Calculated properties

An O atom (neighbours Ga at 1.95 Å (which has 5 O), Zn at 2.00 Å (4 O), In at 2.10 Å (5 O), In at 2.35 Å (6 O)) in amorphous indium gallium zinc oxide with an atomic ratio of In:Ga:Zn = 3:1:1 (defect-free, melt-quenched sample 2) was studied in HSE06 ΔSCF on r2SCAN geometries (remark: not checked against measurements; a learned potential made the glass), where its core-level O 1s binding-energy shift (relative to its element's mean in the defect-free film) equals 0.40 eV.
Within PBEsol ΔSCF on HSE06 geometries, an O atom (bonded to 2 Si at 1.61 Å with an angle of 157°; 3.5 Å from the defect's centre; 2.2 Å into the amorphous SiO2 from the interface) at a Si dangling bond (backed by three Si) with As in place of the Si (charge 0; 0.6 Å into the Si0.75Ge0.25 from the interface) in a stack of SiO2 on Si0.75Ge0.25(001) strained to Si (remark: atoms' shifts narrowly missed their lab check; one small model of the interface; the alloy is an ordered stand-in) is found to have a core-level O 1s binding-energy shift (relative to the same atom without the defect) of -0.04 eV, an initial-state part of the O 1s shift (relative to the same atom without the defect) of -0.03 eV and a final-state (screening) part of the O 1s shift (relative to the same atom without the defect) of -0.01 eV.
Within HSE06 ΔSCF on r2SCAN+rVV10 geometries, an O atom (bonded to H and C; donating an H bond to N) of intact adsorbed HCOOH on clean AlN(10-10) (surface coverage 1.08 nm⁻²) (remark: not checked against measurements; at best metastable, as a reacted form is lower) is found to have a core-level O 1s binding-energy shift (relative to O bonded to H and C in gaseous HCOOH) of -4.01 eV.
Within PBEsol ΔSCF on r2SCAN+rVV10 geometries, an O atom (in C10H14IrO4; bonded to C and Ir; O-C 1.29 Å, O-Ir 2.05 Å) of the adsorbed product of the step O-H* + Ir(acac)3 → O-Ir(acac)2* + Hacac on (0001)-oriented α-Al₂O₃ with its surface hydroxylated to 15.3 bridging OH per nm² (surface coverage 0.73 nm⁻²) (remark: not checked against measurements; the product may have lower forms) is found to have a core-level O 1s binding-energy shift (relative to O bonded to C and Ir in gaseous Ir(acac)3) of -1.16 eV.
An O atom (bonded to 4 Hf at 2.07 to 2.42 Å; 4.0 Å from the defect's centre; 2.9 Å into the amorphous HfO2 from the interface) at a Si dangling bond (backed by three Si) with Sb in place of the Si (charge 0; 0.3 Å into the Si from the interface) in a stack of HfO₂ on (001) silicon was studied in HSE06 ΔSCF (remark: atoms' shifts narrowly missed their lab check; one small model of the interface), where its core-level O 1s binding-energy shift (relative to the mean line inside the amorphous HfO2 without the defect) equals -0.08 eV.
An O atom (bonded to Mo, and to Hf of the surface) of intact adsorbed MoO2Cl2 on hydroxyl-covered monoclinic HfO₂(-111) with OH densities of 2.3 nm⁻² (terminal) and 2.3 nm⁻² (bridging) (surface coverage 0.76 nm⁻²) was studied in PBEsol ΔSCF on r2SCAN+rVV10 geometries (remark: not checked against measurements), where its core-level O 1s binding-energy shift (relative to O bonded to Mo in gaseous MoO2Cl2) equals -2.47 eV.
Within PBEsol ΔSCF on HSE06 geometries, an O atom (bonded to 1 Al at 1.84 Å and 3 Zr at 2.06 to 2.65 Å; 2.4 Å from the defect's centre; 0.6 Å into the amorphous ZrO2 from the interface) at an O vacancy (charge 0; 1.7 Å into the amorphous ZrO2 from the interface) in a stack of non-crystalline ZrO₂ layer over a non-crystalline Al₂O₃ underlayer (remark: atoms' shifts narrowly missed their lab check; one small model of the interface) is found to have a core-level O 1s binding-energy shift (relative to the mean line inside the amorphous ZrO2 without the defect) of 0.45 eV, an initial-state part of the O 1s shift (relative to the mean line inside the amorphous ZrO2 without the defect) of 0.25 eV and a final-state (screening) part of the O 1s shift (relative to the mean line inside the amorphous ZrO2 without the defect) of 0.20 eV.
An O atom (neighbours Ga at 1.87 Å (which has 4 O), Ga at 1.91 Å (5 O), In at 2.14 Å (4 O); 3.65 Å from the defect) at an O vacancy (charge 0; the missing O was bonded to 2 In and 2 Zn; nearest metals In at 2.1 Å, In at 2.1 Å, Zn at 2.5 Å, Zn at 2.6 Å and Ga at 3.7 Å) in amorphous InGaZnO4 of low density (5.24 g/cm³) was studied in HSE06 ΔSCF on r2SCAN geometries (remark: not checked against measurements; a learned potential made the glass; includes a lasting rearrangement of the glass), where its core-level O 1s binding-energy shift (relative to its element's mean in the defect-free film) equals -0.53 eV.
Within r2SCAN ΔSCF, C in an interstitial position (Cᵢ) in alpha-quartz SiO₂ (space group No. 154) (charge 0, atom: O with 1 C at 1.24 Å, part of the defect) (remark: such values missed their lab check) is found to have a core-level O 1s binding-energy shift (relative to the perfect crystal) of -0.47 eV, an initial-state part of the O 1s shift (relative to the perfect crystal) of 0.26 eV and a final-state (screening) part of the O 1s shift (relative to the perfect crystal) of -0.73 eV.
An oxygen divacancy (VO–VO) in rutile SnO₂ (charge +2, atom: O with 3 Sn at 2.04 to 2.09 Å, 2.8 Å from the defect) was studied in r2SCAN ΔSCF (remark: such values missed their lab check), where its core-level O 1s binding-energy shift (relative to the perfect crystal) equals 0.80 eV, its initial-state part of the O 1s shift (relative to the perfect crystal) equals 0.94 eV and its final-state (screening) part of the O 1s shift (relative to the perfect crystal) equals -0.14 eV.
An O atom (bonded to 2 Si at 1.64 Å and 1 Y at 2.52 Å; 1.3 Å into the amorphous SiO2 from the interface) in a stack of non-crystalline Y₂O₃ layer over a non-crystalline SiO₂ underlayer was studied in PBEsol ΔSCF on HSE06 geometries (remark: atoms' shifts narrowly missed their lab check; one small model of the interface; includes this model's interface dipole), where its core-level O 1s binding-energy shift (relative to the mean line inside the amorphous Y2O3) equals 3.43 eV, its initial-state part of the O 1s shift (relative to the mean line inside the amorphous Y2O3) equals 2.00 eV and its final-state (screening) part of the O 1s shift (relative to the mean line inside the amorphous Y2O3) equals 1.43 eV.
An O atom (in OH; bonded to H, and to 2 Ir of the surface; donating an H bond to O) of reacted H2O2 (split into 2 × OH (on Ir)) on Ir(111), with a quarter layer of O in fcc hollows (2×2) (coverage 0.98 per nm²) was studied in r2SCAN ΔSCF on r2SCAN+rVV10 geometries (remark: not checked against measurements; other products may be lower), where its core-level O 1s binding-energy shift (relative to O bonded to H and O in gaseous H2O2, after adding the adsorbate-free surface's work function) equals -5.06 eV, its initial-state part of the O 1s shift (relative to O bonded to H and O in gaseous H2O2, after adding the adsorbate-free surface's work function) equals 0.04 eV and its final-state (screening) part of the O 1s shift (relative to O bonded to H and O in gaseous H2O2, after adding the adsorbate-free surface's work function) equals -5.10 eV.
Within HSE06 ΔSCF, an O atom (bonded to 1 Si at 1.59 Å and 1 Ga at 1.84 Å with an angle of 145°; 1.0 Å into the amorphous Al2SiO5 from the interface at the Ga face (0001) of GaN) in a stack of Al₂SiO₅/GaN(0001) (remark: atoms' shifts narrowly missed their lab check; one small model of the interface) is found to have a core-level O 1s binding-energy shift (relative to the mean line inside the amorphous Al2SiO5) of -1.19 eV.
O on S's site next to interstitial H in 2H-MoS2 (space group P63/mmc) (2H polytype, at the measured lattice, charge +1, atom: O with 1 H at 0.98 Å, 3 Mo at 2.17 Å and 1 S at 2.76 Å, part of the defect) was studied in HSE06 ΔSCF on r2SCAN geometries (remark: such values missed their lab check), where its core-level O 1s binding-energy shift (relative to O on S's site at charge 0) equals 2.93 eV.
Within r2SCAN ΔSCF on r2SCAN+rVV10 geometries, an O atom (in C2H4O2; bonded to H and C; accepting an H bond from O) of reacted acetic acid (inserted into a surface Ge-Si bond) on Si₀.₅Ge₀.₅(100) with Si–OH and Ge–H on every dimer, alternating sides along the dimer row (surface coverage 0.82 nm⁻²) (remark: not checked against measurements; one random arrangement of the alloy; other products may be lower) is found to have a core-level O 1s binding-energy shift (relative to O bonded to H and C in gaseous AcOH) of -2.55 eV, an initial-state part of the O 1s shift (relative to O bonded to H and C in gaseous AcOH) of -0.34 eV and a final-state (screening) part of the O 1s shift (relative to O bonded to H and C in gaseous AcOH) of -2.21 eV.
An O atom (bonded to 3 Hf at 2.06 to 2.22 Å; 1.7 Å from the defect's centre; 2.6 Å into the amorphous HfO2 from the interface) at an O vacancy (charge +2; 4.1 Å into the amorphous HfO2 from the interface) in a stack of non-crystalline HfO₂ layer over a non-crystalline Al₂O₃ underlayer was studied in r2SCAN ΔSCF on HSE06 geometries (remark: atoms' shifts narrowly missed their lab check; one small model of the interface), where its core-level O 1s binding-energy shift (relative to the same atom without the defect) equals 0.63 eV.